DFT results

DFT (r2SCAN) run on nickel niobium selenide NiNb4Se8 [P6_3/mmc] finished: shear modulus = 49 GPa, Young's modulus = 118 GPa
DFT (r2SCAN) run on ordered In1.5Ga0.5O3 [R-3] finished: shear modulus = 71 GPa, Young's modulus = 189 GPa